Computed values

At the HSE06 level, the (101) surface of Ti3Mo2Zn [P4/mmm] (9.0 Å film) shows a work function of 3.26 eV.
At the GGA-PBEsol level, a (001) slab of Y2Ta2C3 [C2/m] (slab thickness = 10.9 Å) shows a work function of 3.84 eV.
At the GGA-PBEsol level, a (101) slab of Mg4GaSn [P4/mmm] (slab thickness = 15.2 Å) shows a work function of 3.67 eV.
According to r2SCAN+SOC, a (110) slab of Ti2RuAu [P4/mmm] (slab thickness = 4.3 Å) has a work function of 4.22 eV.
According to r²SCAN, a thin film exposing the (001) face of La3Pt3P2 (around 8 Å in thickness, indices relative to the ordered structure's axes, outermost Pt exchanged for Au) has a work function of 3.87 eV.
According to HSE06, a (10-10) slab of ZrCoC [P-62m] (slab thickness = 15.4 Å) (remark: doubtful: the cells may be in different spin or electronic states, so their differences needn't come from the stated change) has a work function of 3.49 eV.
According to HSE12s+SOC, a (001) slab of PtNiZn3 [C2/c] (slab thickness = 6.4 Å) has a work function of 4.70 eV.
According to r²SCAN, a (110) slab of BiO2 [C2/c] (slab thickness = 10.7 Å) has a work function of 5.36 eV.